Computed values

At the rev-vdW-DF2 level, the reaction ScCp3(g) + 3 AlH3(N(CH3)3)(g) → Al3Sc(s) + 3 CpH(g) + 3 N(CH3)3(g) + 3 H2(g) (remark: this method missed its lab check, putting depositions too far uphill) shows a ΔEel for the reaction of 1.45 eV, a reaction free energy at 200 °C with each gas at 1 bar of -1.76 eV, a reaction free energy at 300 °C with each gas at 1 bar of -2.42 eV and a reaction free energy at 400 °C with each gas at 1 bar of -3.06 eV.
At the RPBE//rev-vdW-DF2 level, the reaction Co(acac)2(g) + Si2H6(g) → CoSi2(s) + CH3CHCHC(CH3)O(g) + CH3CCH(g) + HCHO(g) + CO(g) + 2 H2(g) + H2O(g) (acac: acetylacetonate) (remark: this method missed its lab check, putting depositions too far uphill) shows a ΔEel for the reaction of 1.59 eV, a reaction free energy at 200 °C with each gas at 1 bar of -2.17 eV, a reaction free energy at 300 °C with each gas at 1 bar of -2.89 eV and a reaction free energy at 400 °C with each gas at 1 bar of -3.62 eV.
According to optB88-vdW//rev-vdW-DF2, the reaction 3 Mo(PF3)6(g) + SiH3CH3(g) → Mo3Si(s) + 18 PF3(g) + H2(g) + CH4(g) (remark: this method missed its lab check, putting depositions too far uphill) has a ΔEel for the reaction of 8.03 eV, a reaction free energy at 200 °C with each gas at 1 bar of -5.57 eV, a reaction free energy at 300 °C with each gas at 1 bar of -8.13 eV and a reaction free energy at 400 °C with each gas at 1 bar of -10.64 eV.
At the r2SCAN+rVV10//rev-vdW-DF2 level, the reaction Pt(acac)2(g) + 3 SiH2Cl2(g) → PtSi(s) + 2 CH3C(O)CHCCH2(g) + 2 SiCl2(g) + H2(g) + 2 HCl(g) + 2 H2O(g) (acac: acetylacetonate) (remark: this method missed its lab check, putting depositions too far uphill) shows a ΔEel for the reaction of 6.10 eV, a reaction free energy at 200 °C with each gas at 1 bar of 1.93 eV, a reaction free energy at 300 °C with each gas at 1 bar of 1.12 eV and a reaction free energy at 400 °C with each gas at 1 bar of 0.32 eV.
At the rev-vdW-DF2 level, the reaction Rh(acac)(cod)(g) + 24 H2O(g) → Rh(s) + 13 CO2(g) + 67/2 H2(g) (acac: acetylacetonate, cod: 1,5-cyclooctadiene) (remark: this method missed its lab check, putting depositions too far uphill) shows a ΔEel for the reaction of 12.24 eV, a reaction free energy at 200 °C with each gas at 1 bar of -5.20 eV, a reaction free energy at 300 °C with each gas at 1 bar of -7.57 eV and a reaction free energy at 400 °C with each gas at 1 bar of -10.04 eV.
At the r2SCAN+rVV10//rev-vdW-DF2 level, the reaction of MoO2Cl2(g) with 5 SiH4(g) to give MoSi2(s), SiCl2(g), 2 SiO(g) and 10 H2(g) (remark: this method missed its lab check, putting depositions too far uphill) shows a ΔEel for the reaction of 2.07 eV, a reaction free energy at 200 °C with each gas at 1 bar of -2.19 eV, a reaction free energy at 300 °C with each gas at 1 bar of -2.99 eV and a reaction free energy at 400 °C with each gas at 1 bar of -3.81 eV.
At the r2SCAN+rVV10//rev-vdW-DF2 level, the reaction 3 RhCl(PF3)2(g) + 11/2 SiH3CH3(g) → Rh3Si4(s) + 6 PF3(g) + 3/2 SiCl2(g) + 33/4 H2(g) + 11/2 CH3(g) (remark: this method missed its lab check, putting depositions too far uphill) shows a ΔEel for the reaction of 6.79 eV, a reaction free energy at 200 °C with each gas at 1 bar of -2.36 eV, a reaction free energy at 300 °C with each gas at 1 bar of -4.00 eV and a reaction free energy at 400 °C with each gas at 1 bar of -5.63 eV.
At the RPBE//rev-vdW-DF2 level, the reaction 3 Ir(Me-amd)(CO)2(g) + 5/2 Si2H6(g) → Ir3Si5(s) + 3 CH3CHNCH3(g) + 3 HCN(g) + 6 CO(g) + 9 H2(g) (Me-amd: N,N'-dimethylacetamidinate) (remark: this method missed its lab check, putting depositions too far uphill) shows a ΔEel for the reaction of 3.14 eV, a reaction free energy at 200 °C with each gas at 1 bar of -7.42 eV, a reaction free energy at 300 °C with each gas at 1 bar of -9.32 eV and a reaction free energy at 400 °C with each gas at 1 bar of -11.23 eV.